| crystal | system | theory | remark | change from the bulk in the spacing between cation layers 1 and 2 (counted from the surface, mean of both faces) [%] | change from the bulk in the spacing between cation layers 2 and 3 (counted from the surface, mean of both faces) [%] | change from the bulk in the spacing between cation layers 3 and 4 (counted from the surface, mean of both faces) [%] |
|---|---|---|---|---|---|---|
| a free-standing (110) film of 6 cation layers cut from tetragonal (P42/nmc) HfO2 | indexed on a 3.6 × 3.6 × 5.2 Å cell, with 2 NH3 taken up on each face per 26 Å² cell | r²SCAN+rVV10 | not checked against measurements; it may have no barrier to the lower form; only metastable | -1.5 | 0.6 | 0.1 |